First-principles data

the aqueous equilibrium [Pb(C4H5O6)(H2O)3]⁺ ⇌ [Pb(C4H4O6)(H2O)2] + H2O + H⁺, ligand, in any protonation state: L-tartrate by PBE0-D3(BJ)/SMD//B3LYP-D4 with 12 explicit outer waters (remark: the same calculation in ωB97M-V/SMD missed its lab check; the method's mean absolute error on like measurements is 2.2 log units) => ionisation constant pKa at 25 °C -3.4
formation of neutral [Ru(CH2N5)(OH)(H2O)4] and H⁺ from the [Ru(CH2N5)(H2O)5]⁺ cation in water, ligand, in any protonation state: 5-aminotetrazolate by DLPNO-CCSD(T)/CBS//B3LYP-D4 plus ωB97M-V/SMD solvation with no outer waters and a literature proton hydration energy (remark: the same calculation in ωB97M-V/SMD missed its lab check; the method's mean absolute error on like measurements is 4.4 log units) => ionisation constant pKa at 25 °C 11.9
the aqueous equilibrium [Mg(C5H7O2)(H2O)4]⁺ ⇌ [Mg(C5H7O2)(OH)(H2O)3] + H⁺, ligand, in any protonation state: acetylacetonate by ωB97M-V/SMD//B3LYP-D4 with no outer waters and a literature proton hydration energy (remark: this method missed its lab check; the method's mean absolute error on like measurements is 4.1 log units) => ionisation constant pKa at 25 °C 12.4, standard Gibbs free energy of reaction at 25 °C 70.9 kJ mol⁻¹
the aqueous equilibrium [TeO(C2H4NO2)(OH)4]⁻ ⇌ [TeO2(C2H4NO2)(OH)3]²⁻ + H⁺, ligand, in any protonation state: glycinate by ωB97M-V/SMD//B3LYP-D4 with 12 explicit outer waters (remark: this method missed its lab check; the method's mean absolute error on like measurements is 1.6 log units) => ionisation constant pKa at 25 °C 8.5, standard Gibbs free energy of reaction at 25 °C 48.4 kJ mol⁻¹